DFT results

MnFe5Pd2 (Pmmm, no. 47)
functional: r²SCAN
DOS near E_F (about ±0.2 eV): 0.615 states/eV per atom
spin polarisation in the vicinity of the Fermi level: -55.48 %
maximum atom-resolved spin moment: 3.849 μB

TiSiC2 (P63mc, no. 186), uniaxial [11-20] strain of -0.75%
functional: HSE03
calculated electronic band gap: 1.71 eV

LaPdPtGe2 (I-4m2, no. 119)
functional: MACE-MPA-0 (machine-learned potential)
G_Hill: 31.15 GPa
Hill Young's modulus E_H: 84.48 GPa
second-order elastic constant C11: 147.1 GPa
second-order elastic constant C12: 47.90 GPa
second-order elastic constant C13: 91.23 GPa
second-order elastic constant C33: 137.8 GPa

Hf2Nb2Ge3 (C2/m, no. 12)
functional: r²SCAN
DOS near E_F (about ±0.2 eV): 0.358 states/eV per atom